Simulation summary

Q: What does r2SCAN give for tetragonal MnIr2Al4 [#139] (spin polarisation off)?
A: The density is 9.76 g/cm³, the cohesive energy is 5.13 eV/atom and the states at Fermi level is 0.681 per eV per atom.

Q: What does r2SCAN give for trigonal LaAlSi2 [#164]?
A: The density is 4.24 g/cm³, the energy above competing phases is -5 meV/atom, the cohesive energy is 4.78 eV/atom and the states at Fermi level is 0.29 per eV per atom.

Task: estimate the r2SCAN+U result for Ni3(BO3)2 [Pnnm].
Answer: density 4.86 g/cm³ and energy above competing phases -11 meV/atom

Task: estimate the r2SCAN result for tetragonal Cu17AlP9 [#119].
Answer: density 6.19 g/cm³, energy above competing phases 57 meV/atom, cohesive energy 3.82 eV/atom and states at Fermi level 0.38 per eV per atom

Task: estimate the r2SCAN result for tetragonal Ba10CuB5N12 [#136].
Answer: density 4.94 g/cm³, energy above competing phases 18 meV/atom and cohesive energy 5.10 eV/atom

Task: estimate the r2SCAN+rVV10 result for tetragonal CsNb16Si4Te16 [#87].
Answer: density 5.98 g/cm³, energy above competing phases -24 meV/atom, cohesive energy 5.31 eV/atom and states at Fermi level 0.11 per eV per atom

Q: What does r2SCAN give for cubic Na3Er4Pd24AuO32 [#204]?
A: The density is 8.72 g/cm³ and the energy above competing phases is 33 meV/atom.

Q: What does HSE06 give for triclinic La4W6O23F [#2]?
A: The density is 6.44 g/cm³.

Task: estimate the r2SCAN+rVV10 result for Y2Bi4O8Te [Cmmm].
Answer: density 7.59 g/cm³, energy above competing phases 7 meV/atom, cohesive energy 5.04 eV/atom and states at Fermi level 0.07 per eV per atom

Q: What does r2SCAN+rVV10 give for tetragonal Li2CuSbSe4 [#121]?
A: The density is 4.53 g/cm³, the energy above competing phases is 36 meV/atom and the cohesive energy is 3.25 eV/atom.

Task: estimate the r2SCAN result for rhombohedral Ti5C4N [#166].
Answer: density 5.00 g/cm³, energy above competing phases 8 meV/atom, cohesive energy 7.06 eV/atom and states at Fermi level 0.20 per eV per atom

Q: What does r2SCAN+rVV10 give for NbMnFe2Sn8 [P422]?
A: The density is 8.22 g/cm³, the energy above competing phases is 76 meV/atom, the cohesive energy is 3.96 eV/atom and the states at Fermi level is 0.43 per eV per atom.